{"compound": "Ga2O3 in the amorphous state", "system": "O atom (of a hydroxyl; neighbours Ga at 1.85 Å (which has 5 O), Ga at 2.01 Å (6 O); H at 1.003 Å; 1.0 Å from the defect) at interstitial H (charge -1; as a hydroxyl; nearest metals Ga at 2.4 Å, Ga at 2.5 Å, Ga at 2.7 Å, Ga at 3.3 Å and Ga at 3.3 Å)", "method": "HSE06 on r2SCAN geometries", "remark": "such values missed their lab check; a learned potential made the glass; metals trap two of the electrons; includes a lasting rearrangement of the glass; the sign means little, as η is near 1", "C_Q (e²qQ/h) of ¹⁷O [MHz]": 5.38, "asymmetry parameter of the nuclear quadrupole interaction": 0.90}